Computed values

| compound | case | theory | remark | number of contacts per unit area between film N and electrode Ir atoms [per nm²] | shortest distance from a film nitrogen atom to an electrode iridium atom [Å] | mean contact distance d(N_film–Ir_electrode) [Å] | number of contacts per unit area between film O and electrode Ir atoms [per nm²] | shortest distance from a film oxygen atom to an electrode iridium atom [Å] | mean contact distance d(O_film–Ir_electrode) [Å] |
|---|---|---|---|---|---|---|---|---|---|
| short-circuited Ir/o-Hf$_{0.5}$Zr$_{0.5}$O$_2$/Ir heterostructure (polar Pca2_1 phase, all layers (111)-oriented) | 6 cation planes thick, ordered alloy, fcc Ir strained to fit the film, abrupt single-domain model, polarization counted from cubic fluorite, with 1/2 N added for each outermost cation at its top interface, polarized toward the top interface, at the interface that the polarization points toward | r2SCAN+rVV10 | not checked against measurements | 13.3 | 1.92 | 2.04 | 6.6 | 2.15 | 2.18 |